Calculated properties

Compound & Space group & Theory & Result \\
\hline
rhombohedral Rb$_{2}$BeGeCl$_{6}$ & No. 160 & r2SCAN+rVV10 & mean net atomic charge of Rb from Bader analysis 0.90 e; mean net atomic charge of Be from Bader analysis 1.72 e; mean net atomic charge of Ge from Bader analysis 1.13 e; mean net atomic charge of Cl from Bader analysis -0.77 e \\
rhombohedral Mn$_{3}$VSb$_{2}$(PO$_{4}$)$_{6}$ & No. 146 & r2SCAN+U & mean net atomic charge of Mn from Bader analysis 1.80 e; mean net atomic charge of V from Bader analysis 2.34 e; mean net atomic charge of Sb from Bader analysis 2.12 e; mean net atomic charge of P from Bader analysis 3.89 e; mean net atomic charge of O from Bader analysis -1.47 e \\
Mg2VF6 & P42/mnm & r2SCAN+U & mean net atomic charge of Mg from Bader analysis 1.80 e; mean net atomic charge of V from Bader analysis 1.62 e; mean net atomic charge of F from Bader analysis -0.87 e \\
rhombohedral YZr$_{3}$Fe$_{8}$ & No. 160 & r2SCAN meta-GGA & mean net atomic charge of Y from Bader analysis 1.43 e; mean net atomic charge of Zr from Bader analysis 1.29 e; mean net atomic charge of Fe from Bader analysis -0.66 e \\
orthorhombic Sr$_{3}$Rh$_{4}$Si$_{4}$ & No. 71 & r2SCAN meta-GGA & mean net atomic charge of Sr from Bader analysis 1.37 e; mean net atomic charge of Rh from Bader analysis -1.13 e; mean net atomic charge of Si from Bader analysis 0.10 e \\
tetragonal MoSi & No. 129 & r2SCAN meta-GGA & mean net atomic charge of Mo from Bader analysis 0.16 e; mean net atomic charge of Si from Bader analysis -0.16 e \\
Sc3RuB7 & Cmcm & r2SCAN meta-GGA & mean net atomic charge of Sc from Bader analysis 1.61 e; mean net atomic charge of Ru from Bader analysis -0.02 e; mean net atomic charge of B from Bader analysis -0.69 e \\
orthorhombic Y$_{3}$Tl$_{5}$ & No. 63 & r2SCAN meta-GGA & mean net atomic charge of Y from Bader analysis 1.58 e; mean net atomic charge of Tl from Bader analysis -0.95 e \\
hexagonal Y$_{3}$Rh$_{9}$Ga$_{3}$Si$_{2}$ & No. 189 & r2SCAN meta-GGA & mean net atomic charge of Y from Bader analysis 1.70 e; mean net atomic charge of Rh from Bader analysis -0.89 e; mean net atomic charge of Ga from Bader analysis 0.41 e; mean net atomic charge of Si from Bader analysis 0.82 e \\
orthorhombic Na$_{3}$Ba$_{7}$Rh$_{2}$ & No. 65 & r2SCAN meta-GGA & mean net atomic charge of Na from Bader analysis -0.53 e; mean net atomic charge of Ba from Bader analysis 0.78 e; mean net atomic charge of Rh from Bader analysis -1.95 e \\
cubic HfZrMnFe & No. 216 & r2SCAN meta-GGA & mean net atomic charge of Hf from Bader analysis 0.99 e; mean net atomic charge of Zr from Bader analysis 1.15 e; mean net atomic charge of Mn from Bader analysis -0.90 e; mean net atomic charge of Fe from Bader analysis -1.24 e \\
rhombohedral SrCaAu$_{4}$Sn$_{2}$ & No. 166 & r2SCAN meta-GGA & mean net atomic charge of Sr from Bader analysis 1.43 e; mean net atomic charge of Ca from Bader analysis 1.40 e; mean net atomic charge of Au from Bader analysis -0.88 e; mean net atomic charge of Sn from Bader analysis 0.34 e \\
tetragonal Cs$_{3}$MnBr$_{5}$ & No. 140 & r2SCAN+U+rVV10 & mean net atomic charge of Cs from Bader analysis 0.84 e; mean net atomic charge of Mn from Bader analysis 1.28 e; mean net atomic charge of Br from Bader analysis -0.76 e \\
orthorhombic Pd$_{7}$Al$_{2}$Si$_{2}$ & No. 44 & r2SCAN meta-GGA & mean net atomic charge of Pd from Bader analysis -0.77 e; mean net atomic charge of Al from Bader analysis 1.87 e; mean net atomic charge of Si from Bader analysis 0.83 e \\
monoclinic FeCo$_{4}$ & No. 12 & r2SCAN meta-GGA & mean net atomic charge of Fe from Bader analysis 0.20 e; mean net atomic charge of Co from Bader analysis -0.05 e \\
orthorhombic Yb(OH)$_{2}$Cl & No. 62 & r2SCAN+rVV10 & mean net atomic charge of Yb from Bader analysis 2.21 e; mean net atomic charge of O from Bader analysis -1.32 e; mean net atomic charge of H from Bader analysis 0.59 e; mean net atomic charge of Cl from Bader analysis -0.77 e \\
Cs2Na3H5 & C2/m & r2SCAN meta-GGA & mean net atomic charge of Cs from Bader analysis 0.75 e; mean net atomic charge of Na from Bader analysis 0.82 e; mean net atomic charge of H from Bader analysis -0.79 e \\
monoclinic Co$_{2}$Ni$_{5}$Pt$_{2}$ & No. 12 & r2SCAN meta-GGA & mean net atomic charge of Co from Bader analysis 0.42 e; mean net atomic charge of Ni from Bader analysis 0.11 e; mean net atomic charge of Pt from Bader analysis -0.70 e \\
Cs2Hg(CO3)2 & C2/m & r2SCAN meta-GGA & mean net atomic charge of Cs from Bader analysis 0.90 e; mean net atomic charge of Hg from Bader analysis 1.11 e; mean net atomic charge of C from Bader analysis 2.31 e; mean net atomic charge of O from Bader analysis -1.26 e \\
orthorhombic Sc$_{3}$PdC$_{4}$ & No. 71 & r2SCAN meta-GGA & mean net atomic charge of Sc from Bader analysis 1.68 e; mean net atomic charge of Pd from Bader analysis -0.24 e; mean net atomic charge of C from Bader analysis -1.20 e \\
hexagonal CeUH$_{2}$Cl$_{4}$ & No. 187 & r2SCAN+rVV10 & mean net atomic charge of Ce from Bader analysis 1.96 e; mean net atomic charge of U from Bader analysis 2.01 e; mean net atomic charge of H from Bader analysis -0.58 e; mean net atomic charge of Cl from Bader analysis -0.70 e \\
Ga2TeSe2 & Cc & r2SCAN+rVV10 & mean net atomic charge of Ga from Bader analysis 0.94 e; mean net atomic charge of Te from Bader analysis -0.44 e; mean net atomic charge of Se from Bader analysis -0.72 e \\
tetragonal Ti$_{5}$RhSb$_{2}$ & No. 140 & r2SCAN meta-GGA & mean net atomic charge of Ti from Bader analysis 1.08 e; mean net atomic charge of Rh from Bader analysis -1.90 e; mean net atomic charge of Sb from Bader analysis -1.75 e \\
hexagonal Y$_{5}$Pb$_{3}$ & No. 193 & r2SCAN meta-GGA & mean net atomic charge of Y from Bader analysis 1.34 e; mean net atomic charge of Pb from Bader analysis -2.23 e \\
MgGeWO6 & P-31c & r2SCAN meta-GGA & mean net atomic charge of Mg from Bader analysis 1.79 e; mean net atomic charge of Ge from Bader analysis 2.55 e; mean net atomic charge of W from Bader analysis 3.16 e; mean net atomic charge of O from Bader analysis -1.25 e \\
monoclinic Hf$_{4}$Co$_{2}$In$_{3}$Ga$_{2}$ & No. 10 & r2SCAN meta-GGA & mean net atomic charge of Hf from Bader analysis 1.35 e; mean net atomic charge of Co from Bader analysis -1.31 e; mean net atomic charge of In from Bader analysis -0.45 e; mean net atomic charge of Ga from Bader analysis -0.72 e \\
orthorhombic Ba$_{2}$PtGe$_{3}$ & No. 69 & r2SCAN meta-GGA & mean net atomic charge of Ba from Bader analysis 1.29 e; mean net atomic charge of Pt from Bader analysis -1.16 e; mean net atomic charge of Ge from Bader analysis -0.47 e \\
tetragonal BaMg$_{2}$RhGa & No. 123 & r2SCAN meta-GGA & mean net atomic charge of Ba from Bader analysis 1.04 e; mean net atomic charge of Mg from Bader analysis 1.25 e; mean net atomic charge of Rh from Bader analysis -3.26 e; mean net atomic charge of Ga from Bader analysis -0.28 e \\
fluorite-type AmO$_{2}$ & - & r2SCAN meta-GGA & mean net atomic charge of Am from Bader analysis 2.35 e; mean net atomic charge of O from Bader analysis -1.17 e \\
monoclinic Fr$_{6}$I$_{5}$Cl & No. 12 & r2SCAN+rVV10 & mean net atomic charge of Fr from Bader analysis 0.83 e; mean net atomic charge of I from Bader analysis -0.82 e; mean net atomic charge of Cl from Bader analysis -0.87 e \\
NaSbTe2 & R-3m & r2SCAN+rVV10 & mean net atomic charge of Na from Bader analysis 0.84 e; mean net atomic charge of Sb from Bader analysis 0.73 e; mean net atomic charge of Te from Bader analysis -0.78 e \\
orthorhombic RbSCN & No. 62 & r2SCAN+rVV10 & mean net atomic charge of Rb from Bader analysis 0.87 e; mean net atomic charge of C from Bader analysis 0.51 e; mean net atomic charge of N from Bader analysis -1.45 e; mean net atomic charge of S from Bader analysis 0.07 e \\